Calculated properties

formula  system  functional  remark  result
gaseous TiBr3  10 Pa in 100 Pa of N2  unimolecular rate theory on PBE0-D3(BJ)  the same calculation in ωB97M-V missed its lab check on main-group rates  decadic logarithm of the maximum total rate coefficient for single-step unimolecular decomposition in s⁻¹ at 100 °C -36.0; decadic logarithm of the maximum total rate coefficient for single-step unimolecular decomposition in s⁻¹ at 200 °C -25.7; decadic logarithm of the maximum total rate coefficient for single-step unimolecular decomposition in s⁻¹ at 300 °C -19.2; decadic logarithm of the maximum total rate coefficient for single-step unimolecular decomposition in s⁻¹ at 400 °C -14.6
V_O filled by two H in amorphous In-Ga-Zn-O, In:Ga:Zn = 4:2:3  -  HSE06  a learned potential made the glass; not checked against measurements; in r2SCAN it would probably ionise first at some sites; a larger cell would probably lower r2SCAN's barrier at most sites  σ over sites of the lowest single-step E_a (2 M–H → H2, q = 0) 0.32 eV